[OFR2] orthorhombic AlMoIrRh (Pmmm, No. 47): formation energy = -0.28 eV/atom
[DFT (r2SCAN)] tetragonal Nb4Si3 (I4/mmm, No. 139): formation energy = -0.39 eV/atom
[vdW-DF-cx] monoclinic Sr2W2N5 (C2/m, No. 12) (remark: doubtful: it includes the strain energy of another functional's geometry): formation energy = -1.13 eV/atom
[PET-OMat-S (machine-learned potential)] orthorhombic FeRuN4 (P21212, No. 18): formation energy = 0.20 eV/atom
[MACE-MPA-0 (machine-learned potential)] IrI3 (R-3) (remark: doubtful: it includes the strain energy of another functional's geometry): formation energy = -0.32 eV/atom
[DFT (PBEsol)] monoclinic RhAgP2O8 (C2/m, No. 12) (remark: doubtful): formation energy = -1.51 eV/atom
[SevenNet-0 (machine-learned potential)] Co5AlCu (I4mm): formation energy = -0.07 eV/atom
[vdW-DF-cx] tetragonal RuMo2SiN2 (P4mm, No. 99) (remark: doubtful: it includes the strain energy of another functional's geometry): formation energy = -0.45 eV/atom
[DFT (PBEsol)] hexagonal Mg7Sn (P-6m2, No. 187): formation energy = -0.06 eV/atom
[OFR2] BeCd3Zn6S10 (Pm) (remark: doubtful: it includes the strain energy of another functional's geometry): formation energy = -0.84 eV/atom
[DFT (r2SCAN)] tetragonal FrRb2TaTe4 (P-42m, No. 111), P222 configuration, 67% heteroatomic pairs: formation energy = -0.96 eV/atom
[hybrid DFT (HSE06)] LiVSe2 (R3m): formation energy = -1.03 eV/atom
[WC] Fe5CoNi (Cm) (remark: doubtful: it includes the strain energy of another functional's geometry): formation energy = 0.03 eV/atom
[rev-vdW-DF2] trigonal WTi2S2Se4 (P3m1, No. 156): formation energy = -0.95 eV/atom
[DFT (r2SCAN)] triclinic ordered AlP0.5As0.5 (P1, No. 1): formation energy = -0.68 eV/atom
[SCAN] trigonal Ba3CaRu2Se9 (P-3m1, No. 164) (remark: doubtful: it includes the strain energy of another functional's geometry): formation energy = -1.07 eV/atom
[DFT (r2SCAN)] Ta2TiSiC4 (P3m1), P3m1 order with 20% unlike pairs: formation energy = -0.18 eV/atom
[DFT (r2SCAN)] tetragonal USbS (P4/nmm, No. 129): formation energy = -1.32 eV/atom
[DFT (PBEsol)] cubic Pb3ZnTe4 (P-43m, No. 215): formation energy = -0.12 eV/atom
[PET-MAD-S 1.6 (machine-learned potential)] monoclinic Pt2SbN3 (P21, No. 4) (remark: doubtful: it relaxed to a cell whose proportions differ from the given one's by over 8%): formation energy = 0.44 eV/atom
[DFT (r2SCAN)] tetragonal Ti4TaC5 (I4/m, No. 87): formation energy = -1.04 eV/atom
[DFT (PBEsol)] Pd2PtCd2O8 (C2/m): formation energy = -0.71 eV/atom
[DFT (r2SCAN)] rhombohedral ZrGeO4 (R-3m, No. 166): formation energy = -2.37 eV/atom
[r2SCAN+SOC] ThSi2-type YSi2 (I41/amd, No. 141): formation energy = -0.58 eV/atom
[hybrid DFT (HSE06)] trigonal Ti3C2 (P-3m1, No. 164): formation energy = -0.89 eV/atom
[RPA@r2SCAN] Pt2CuGa (P4/mmm): formation energy = -0.53 eV/atom
[rVV10] monoclinic Si2H2Cl4 (P21/c, No. 14): formation energy = -0.86 eV/atom
[hybrid DFT (HSE06)] rhombohedral SrGeCl6 (R-3m, No. 166) (remark: doubtful: it relaxed to a cell whose proportions differ from the given one's by over 8%): formation energy = -1.44 eV/atom
[vdW-DF-cx] InCuS (R-3m) (remark: doubtful: it includes the strain energy of another functional's geometry): formation energy = -0.01 eV/atom
[DFT (r2SCAN)] CaMnAlIn2 (P4/mmm) (remark: not the ground state; doubtful): formation energy = -0.01 eV/atom
[hybrid DFT (HSE06)] orthorhombic Ag2Tl (Cmcm, No. 63): formation energy = 0.06 eV/atom
[hybrid DFT (HSE06)] trigonal CdZn2SeTe2 (P3m1, No. 156): formation energy = -0.63 eV/atom